ScZrTiNbC4 (#74) / HSE12s+SOC (remark: doubtful: it includes the strain energy of another functional's geometry) / formation energy referenced to the Imma phases of ScZr2NbC4 and ScTi2NbC4: 46.76 meV per atom